First-principles data

crystal; space group; functional; result; observed
CsCuPRb; Ama2; r2SCAN meta-GGA; "calculated density 4.15 g/cm^3; formation energy with respect to competing phases 8 meV/atom; cohesive energy of the solid 2.56 eV atom⁻¹"; -
Tl3Cu8S7; Pmm2; r2SCAN meta-GGA; "calculated density 6.64 g/cm^3; formation energy with respect to competing phases 18 meV/atom; cohesive energy of the solid 3.54 eV atom⁻¹; DOS at the Fermi level 0.55 per eV per atom"; -
AsCoH3O6; P2_1; r2SCAN+rVV10; "calculated density 4.17 g/cm^3; formation energy with respect to competing phases 47 meV/atom; cohesive energy of the solid 4.06 eV atom⁻¹"; -
AcAs2Ru2; I4/mmm; r2SCAN+rVV10; "calculated density 9.65 g/cm^3; cohesive energy of the solid 5.51 eV atom⁻¹; DOS at the Fermi level 0.594 per eV per atom"; -
Al3Ga2Pt3; R-3m; r2SCAN meta-GGA; "calculated density 10.12 g/cm^3; formation energy with respect to competing phases 38 meV/atom; cohesive energy of the solid 5.06 eV atom⁻¹; DOS at the Fermi level 0.34 per eV per atom"; -
SbSr; P6_3/mmc; r2SCAN meta-GGA; "calculated density 4.64 g/cm^3; formation energy with respect to competing phases -17 meV/atom; cohesive energy of the solid 3.34 eV atom⁻¹"; -
RbYbH3; Pm-3m; DFT (PBE); "calculated density 4.72 g/cm^3; formation energy with respect to competing phases 80 meV/atom; cohesive energy of the solid 2.19 eV atom⁻¹; DOS at the Fermi level 0.36 per eV per atom"; -
LaO6OsTi; P312; r2SCAN meta-GGA; "calculated density 6.52 g/cm^3; formation energy with respect to competing phases 5 meV/atom; cohesive energy of the solid 6.40 eV atom⁻¹"; -
Cl6CoNb; P1; r2SCAN+U+rVV10; "calculated density 3.14 g/cm^3; formation energy with respect to competing phases 46 meV/atom"; -
LiMn2O4; Fd-3m; r2SCAN meta-GGA; "calculated density 4.58 g/cm^3; cohesive energy of the solid 4.89 eV atom⁻¹"; density = 4.2 g/cm³ (spinel, theoretical (X-ray) density)
CdKMn2O8; R-3; r2SCAN meta-GGA; "calculated density 3.79 g/cm^3; cohesive energy of the solid 4.02 eV atom⁻¹; DOS at the Fermi level 0.50 per eV per atom"; -
As4BIrSi3; P1; r2SCAN meta-GGA; "calculated density 6.21 g/cm^3; formation energy with respect to competing phases 16 meV/atom; cohesive energy of the solid 4.60 eV atom⁻¹"; -
BaHgTe; P4/nmm; DFT (PBE); "calculated density 6.60 g/cm^3; formation energy with respect to competing phases 75 meV/atom; cohesive energy of the solid 2.63 eV atom⁻¹"; -
AsI2Th2; R-3m; DFT (PBE); "calculated density 7.08 g/cm^3; formation energy with respect to competing phases -48 meV/atom; cohesive energy of the solid 4.89 eV atom⁻¹; DOS at the Fermi level 0.62 per eV per atom"; -
TiSb2; I4/mcm; DFT (PBE); "calculated density 7.37 g/cm^3; formation energy with respect to competing phases -52 meV/atom; cohesive energy of the solid 3.95 eV atom⁻¹; DOS at the Fermi level 0.23 per eV per atom"; -
AgLuTe2; P3m1; vdW-DF-cx; "calculated density 7.46 g/cm^3; formation energy with respect to competing phases 56 meV/atom"; density = 8.06 g/cm³ (trigonal, CuScS2 type, X-ray)